DFT results

formula, system, method, remark, Bader charge on the attacked Si atom [e], Bader charge q(C) of the leaving atom [e]
hydrogenated amorphous silicon carbon nitride (SiCN:H) with 21 at.% H (model composition Si46N32C26H28), "reaction Si-C + H2 → Si-H + H-C of one molecule with one Si-C bond, before the molecule arrives at one representative 1.91 Å Si–C bond, attacked Si coordinated by 2 N and 2 C, leaving C by 1 H and 3 Si at 97°, 112° and 127° to that bond", r2SCAN+rVV10, the glass is a bond-switching model, 2.90, -2.11